Computed values

[a mean-field microkinetic model on optB88-vdW//rev-vdW-DF2 (worse than guessing on published processes)] rhodium thermal ALD on the Rh(211) surface by alternating Rh(CH2CHCH2)3 and NH3 pulses, doses: 10 Pa for 2 s then 100 Pa for 10 s, with 5 s purges (remark: this model missed its lab check; every site acts as a step edge in the model; the precursor already loosens a ligand as it lands; the model has no sink for the precursor's carbon, so any that stays limits growth; self-limited growth, with solid C favoured): net growth per cycle of rhodium at a deposition temperature of 300 °C = 1.3 atoms/nm²